CrRu12Ge10As (P3) by r²SCANh → net moment 0.00 μB/atom
CeBiMg2Mo6O24 (P2_1) by r2SCAN (remark: the magnetic order is undecided) → net moment 0.03 μB/atom
BaY4Ga5 (Cmcm) by r²SCAN+rVV10 (remark: the magnetic order is undecided) → net moment 0.07 μB/atom
rhombohedral Mn5Al8 by r2SCAN → net moment 0.28 μB/atom
Cu4ZnGa2GeS8 (P-42m) by r²SCAN+rVV10 → net moment 0.00 μB/atom
Na7LiPt8As8S16 (P1) by rev-vdW-DF2 → net moment 0.00 μB/atom
YPd2In (I4/mmm) by r2SCAN → net moment 0.00 μB/atom
YBi6SbS12 (P21/m) by r²SCAN+rVV10 → net moment 0.00 μB/atom
cubic Hf3N4 (I-43d) by HSE06 → net moment 0.00 μB/atom
B11C3N10 (P-6m2) by r2SCAN → net moment 0.00 μB/atom
Rb4TeSe (P21/m) by r²SCAN+rVV10 → net moment 0.00 μB/atom
Ta2Si3As (P4/nmm) by r2SCAN → net moment 0.00 μB/atom
CsTa24Si6Te24 (P4/m) by r²SCAN+rVV10 → net moment 0.00 μB/atom
Cs2Cu3Au3S4 (P-3m1) by r²SCAN+rVV10 → net moment 0.00 μB/atom
Be4PoSe3 (Pm) by r²SCAN+rVV10 → net moment 0.00 μB/atom
Ag2CdSnTe3S (Cm) by r²SCAN+rVV10 → net moment 0.00 μB/atom
V3(PO4)2 (P4332) by r2SCAN → net moment 0.00 μB/atom
LiMgInTe3 (Cc) by r2SCAN → net moment 0.00 μB/atom
YSc2Mo4Ge2Si2 (Immm) by r2SCAN → net moment 0.00 μB/atom
TeS2 (P-3m1) by rev-vdW-DF2 → net moment 0.00 μB/atom
BeAl2Ge2O8 (I4_1/acd) by r2SCAN → net moment 0.00 μB/atom
Cu2TiO3 (Fd-3m) by HSE06 → net moment 0.00 μB/atom
Ti2O (P4_2/mnm) by r2SCAN → net moment 0.00 μB/atom
Ba8Y4Cu12O25 (Pmmm) by r2SCAN → net moment 0.00 μB/atom